CsRb4Br5 (I4/mmm) was studied in r2SCAN+rVV10, where its net magnetic moment equals 0.00 μB per atom.

Gd4BiO4Br (Pmmn) was studied in r2SCAN+rVV10, where its volume equals 19.7 Å³ per atom.

KAg2Bi (Cmmm) was studied in r²SCAN, where its density equals 5.63 g/cm³, its energy above competing phases equals 176 meV/atom, its cohesive energy equals 2.29 eV/atom and its states at Fermi level equals 0.27 per eV per atom.

Within r2SCAN+rVV10, orthorhombic Cs2PtP2 (Cmcm, orthorhombic) is found to have a volume of 31.2 Å³ per atom.

triclinic AgPbF8 (P-1, triclinic) was studied in r²SCAN, where its density equals 5.33 g/cm³, its energy above competing phases equals 48 meV/atom and its cohesive energy equals 2.72 eV/atom.

Within r²SCAN, monoclinic MnCrF4 (C2/m, monoclinic) is found to have a largest atomic moment of 4.18 μB, a magnetisation of 0.15 T and a lead of parallel spins over the best other order of -14 meV per magnetic atom.

rhombohedral barium zirconium borate (R-3, rhombohedral) was studied in r2SCAN+rVV10, where its formation energy equals -3.22 eV per atom.

Within r2SCAN+rVV10 with independent particles and HSE06's gap, RbLaTe4 (P4/nbm) (gap: HSE06, wavelength: 589, thickness: 500) is found to have an electronic permittivity by independent particles of 8.27.

Sc3W15In2 (P4/mmm) was studied in GGA-PBE, where its volume equals 17.5 Å³ per atom.

hexagonal Sr3La2I6Br6 (P6/m, hexagonal) was studied in r2SCAN+rVV10, where its volume equals 60.8 Å³ per atom.

BaFe4P12 (Im-3) was studied in r²SCAN, where its net magnetic moment equals 0.08 μB per atom.

Within HSEsol, rhombohedral Na3LiLaBr5 (R3m, rhombohedral) is found to have a computed band gap of 0.00 eV.